DFT results

Task: estimate the r2SCAN meta-GGA result for HfO2 in the orthorhombic Pbcn structure with 6.25% Gd and 6.25% Ta substitution on the cation sublattice (zero pressure, one Hf28Gd2Ta2O64 SQS) (remark: not checked against measurements).
Answer: shortest axis of the pseudocubic unit cell 4.931 Å, intermediate pseudocubic lattice parameter 5.230 Å and pseudocubic long-axis length 5.747 Å